DFT results

| crystal | space group | case | method | remark | result |
|---|---|---|---|---|---|
| a single Mo adatom on Co(0001) with Sn in a quarter of its top layer | - | - | RPBE | the adatom is metastable, as it's lower once it enters or rearranges the surface; the added element's arrangement is assumed | shortest adatom–Co bond length at the global-minimum site 2.32 Å; height above the topmost atom of the clean surface at the most stable adsorption site 0.86 Å; Bader charge at the most stable site 0.26 e; absolute Hirshfeld spin moment of the adatom at its most stable site 0.26 μB |
| C dangling bond (three Si back bonds) near the interface of SiO2 with the polar faces of 4H-SiC | - | 0.8 Å into the 4H-SiC from interface 2, the C face, (000-1), of 4H-SiC against SiO2, total charge 0, reaction: C-H → bare C + H in a nearby bond | r²SCAN | one path at one site in one model; the same calculation in HSE06 missed its lab check | forward reaction barrier 3.57 eV; reverse barrier 0.13 eV; ΔE_rxn 3.43 eV |
| isolated neutral C–Ne diatomic system | - | lowest-energy spin-unrestricted solution found | scalar-relativistic r2SCAN | spin-contaminated, so the true ground state's may differ | N↑ − N↓ at 0.25 Å separation 2 |
| decomposition of adsorbed Rh(CH2CHCH2)(CO) to adsorbed Rh(CH2CHCH2) and adsorbed CO on the Rh(211) surface | - | - | optB88-vdW//rev-vdW-DF2 | this method puts whole depositions too far uphill | reaction energy with each species adsorbed separately -0.04 eV |
| reactant adduct in the vapor-phase ligand-exchange step MoCl5 + SiH(CH3)3 → MoHCl4 + SiCl(CH3)3 | - | spin doublet | ωB97X-D3(BJ) | - | Si–Cl distance (bond formed in the reaction) 3.52 Å; MBO(Si–Cl) for the bond formed during the reaction 0.03 |
| fourth intermediate in the aqueous cleavage of the Si-N bond of SiF3-N(SiH3)2 (a cluster model of silicon nitride) by water (helped by HF) | - | 3 further explicit waters, etchant at 1 mol/L, associative path; at this point: adduct | ωB97M-V/SMD//B3LYP-D4 | - | Si-N Wiberg bond order (bond to the leaving group) 0.39; q_IAO(central Si) 1.96 e; IAO-derived partial atomic charge on the N being displaced -1.09 e; Si-O Wiberg bond order (new bond) 0.53 |
| restructured a-Si3N4 with NH2 and NH | - | recoil ejection of Si from the surface, T = 0 K, cell area A = 1.16 nm², E_recoil = 19.35 eV, outward and ⊥ surface, Si bound to 4 substrate N atoms, height −3.29 Å relative to the topmost atom, single trajectory | r2SCAN molecular dynamics | a learned potential made the glass | restoring force on the silicon atom at t = 4.81 fs 11.35 eV/Å; restoring force on the silicon atom at t = 10.4 fs 2.49 eV/Å; restoring force on the silicon atom at t = 16.51 fs 3.13 eV/Å; restoring force on the silicon atom at t = 21.97 fs 3.27 eV/Å; restoring force on the silicon atom at t = 29.17 fs 4.26 eV/Å; restoring force on the silicon atom at t = 37.57 fs 3.48 eV/Å |
| parallel-aligned WSe2 bilayer undergoing in-plane interlayer translation from AbA BcB to AbA CaC registry | - | anion sites in capitals, lowest plane first, at a biaxial strain of +1% | r2SCAN+rVV10 | not checked against measurements | Frenkel-Kontorova shear soliton energy 0.893 eV/nm; tensile domain wall energy (Frenkel-Kontorova model) 1.412 eV/nm; width of a tensile stacking boundary according to the Frenkel-Kontorova model 6.74 nm |
| nickel monoaluminide (NiAl) | Pm-3m | Ar_i, lowest-energy site, Ar coordinated by 4 Ni and 2 Al | r²SCAN | - | smallest ħω of the three localized Ar modes in a rigid host lattice 35 meV; Ar vibrational energy ħω (middle of three modes, frozen host lattice) 36 meV; vibrational quantum hν of Ar in a rigid host (stiffest of three modes) 38 meV |
| ligand-exchange pathway from CuI + SiH2Cl2 to CuCl + SiH2ClI in the gas phase | - | - | transition-state theory with Eckart tunneling on CCSD(T)//ωB97X-D3(BJ) | not checked against measurements; its basis overbinds saddles with such heavy atoms, so the barrier is probably too low | log₁₀ of the rate coefficient in cm³ molecule⁻¹ s⁻¹ at 100 °C in the high-pressure limit -17.3; log₁₀ of the rate coefficient in cm³ molecule⁻¹ s⁻¹ at 200 °C in the high-pressure limit -15.6; log₁₀ of the rate coefficient in cm³ molecule⁻¹ s⁻¹ at 300 °C in the high-pressure limit -14.6; log₁₀ of the rate coefficient in cm³ molecule⁻¹ s⁻¹ at 400 °C in the high-pressure limit -14.2 |
| the gas-phase dissociation SnMe3(iPr) → SnMe3 + iPr | - | - | r2SCAN-D4//ωB97X-D3(BJ) | not checked against measurements | energy required to break the bond at T = 0 K 2.31 eV |
| polar Pca2₁ phase of HfO2 with 6.25 cat.% Ce | - | (111) film, -1% biaxial strain, Hf30Ce2O64 SQS cell, homogeneous polarization switching via Pbcm with O crossing the cation planes | r²SCAN | the same calculation in r2SCAN+rVV10 missed its lab check; real films switch at far lower fields | Ec,int from the path's maximum slope, forward direction 18.8 MV/cm; Ec,int from the path's maximum slope, backward direction 18.6 MV/cm |
| vanadium disilicide (VSi2) | P6222 | Si_i, interstitial void site, not a split interstitial, lowest-energy configuration found | RPBE + dilute-defect thermodynamics | not checked against measurements | Arrhenius formation energy at 300 °C at exact stoichiometry 4.33 eV; E_f^eff (300 °C, 0.2 at.% excess Si) 3.38 eV; E_f^eff (300 °C, 0.2 at.% excess V) 4.97 eV |
| β-Ga2O3(010) slab with a fluorinated surface holding 11.6 F per nm² | - | ligand transfer F* + AlH(CH3)2 → H* + AlF(CH3)2, which hands H to a top Ga atom (originally bonded to 3 F and 2 O), 1.37 nm² surface cell | rev-vdW-DF2//r2SCAN+rVV10 | not checked against measurements; the surface is metastable, as it has a lower form | adsorption energy E_ads prior to reaction, with negative values for exothermic adsorption -2.50 eV; ΔE (separated reactants → separated products) -1.29 eV; E(adsorbed products) − E(separated reactants) -2.17 eV; reaction energy of the product desorption step 0.89 eV |
| the reaction SiOH* → OH* + Si* on Si-terminated tetragonal WSi2(112) | - | - | harmonic transition-state theory on RPBE//rev-vdW-DF2 | no saddle, as the path falls straight to the products | log10(k1/s⁻¹), forward step, T = 200 °C 9.0; log10(k1/s⁻¹), forward step, T = 300 °C 9.6; log10(k1/s⁻¹), forward step, T = 400 °C 10.0; log10 of the reverse rate coefficient in s⁻¹ per surface site at 300 °C, for unit coverages of the reacting species 4.1 |
| the aqueous cleavage of the Si-H bond of Si(OSiH3)3-H (a cluster model of silicon's native oxide) by F⁻ | - | 3 further explicit waters, etchant at 1 mol/L, associative path | LC-ωPBE-D3(BJ)/SMD//B3LYP-D4 | this method missed its lab check | Gibbs energy of activation at 25 °C taken as the largest increase from the reactants or any preceding minimum 85.4 kJ mol⁻¹; common logarithm of the transition-state theory (TST) rate per bond per second in 1 molar etchant at 25 °C -2.2 |